* indium gallium oxide (amorphous, 1 In per 5 Ga), Ga atom (bonded to 4 O; 2.46 Å from the defect) at interstitial H (charge -1; as a hydroxyl; nearest metals Ga at 2.5 Å, Ga at 2.5 Å, Ga at 2.6 Å, Ga at 2.6 Å and Ga at 2.9 Å): HSE06 on r2SCAN geometries (remark: such values missed their lab check; a learned potential made the glass; metals trap two of the electrons, and in HSE06 such forms are almost never as stable as charge +1; includes a lasting rearrangement of the glass) quadrupole coupling C_Q of ⁷¹Ga 31.1 MHz
* amorphous Ga2O3, Ga atom (bonded to 5 O at 1.87 to 2.25 Å), defect-free, quenched sample 5: r2SCAN meta-GGA (remark: such values missed their lab check; a learned potential made the glass) quadrupole coupling C_Q of ⁷¹Ga -15.3 MHz, field-gradient asymmetry η 0.74
* amorphous Ga-Zn oxide (Ga:Zn = 1:1), Ga atom (bonded to 4 O at 1.86 to 1.91 Å), defect-free, quenched sample 3: HSE06 on r2SCAN geometries (remark: such values missed their lab check; a learned potential made the glass; the sign means little, as η is near 1) quadrupole coupling C_Q of ⁷¹Ga -20.9 MHz
* amorphous In-Ga oxide (In:Ga = 1:2), Ga atom (neighbours O at 1.84, 1.95, 1.99 and 2.02 Å; H at 1.71 Å; nearest metal Ga at 2.97 Å; 1.71 Å from the defect) at an O vacancy holding one H (charge +1; as H on metal; the missing O was bonded to 3 In and 1 Ga; nearest metals Ga at 1.9 Å, In at 2.1 Å, In at 2.3 Å, In at 2.7 Å and In at 3.6 Å): r2SCAN meta-GGA (remark: such values missed their lab check; a learned potential made the glass) quadrupole coupling C_Q of ⁷¹Ga -7.3 MHz, field-gradient asymmetry η 0.63
* amorphous Ga-Zn oxide (Ga:Zn = 5:1), Ga atom (bonded to 5 O at 1.87 to 2.07 Å), defect-free, quenched sample 4: HSE06 on r2SCAN geometries (remark: such values missed their lab check; a learned potential made the glass) quadrupole coupling C_Q of ⁷¹Ga -21.4 MHz
* amorphous Ga-Zn oxide (Ga:Zn = 2:1), Ga atom (bonded to 5 O at 1.81 to 2.08 Å), defect-free, quenched sample 4: HSE06 on r2SCAN geometries (remark: such values missed their lab check; a learned potential made the glass) quadrupole coupling C_Q of ⁷¹Ga -20.3 MHz
* amorphous oxide with a metal composition of In:Ga:Zn = 1:4:1, Ga atom (bonded to 4 O; 3.41 Å from the defect) at an O vacancy holding one H (charge -1; as H on metal; the missing O was bonded to 1 In, 1 Ga and 1 Zn; nearest metals Zn at 2.2 Å, Ga at 2.2 Å, In at 2.5 Å, Ga at 2.8 Å and Zn at 3.1 Å): r2SCAN meta-GGA (remark: such values missed their lab check; a learned potential made the glass; it may ionize in a larger cell; metals trap two of the electrons, and in HSE06 such forms are almost never as stable as charge +1) quadrupole coupling C_Q of ⁷¹Ga -16.5 MHz, field-gradient asymmetry η 0.41
* amorphous oxide with a metal composition of In:Ga:Zn = 2:3:1, Ga atom (bonded to 6 O; 2.51 Å from the defect) at interstitial H (charge +1; as a hydroxyl; nearest metals Ga at 2.4 Å, Ga at 2.5 Å, In at 2.7 Å, Ga at 2.9 Å and Ga at 3.0 Å): HSE06 on r2SCAN geometries (remark: such values missed their lab check; a learned potential made the glass) quadrupole coupling C_Q of ⁷¹Ga -6.3 MHz